Compound, Space group, Functional, Calculated bandgap [eV]
monoclinic Al5Ti, "C2/m, No. 12", r2SCAN, 0.00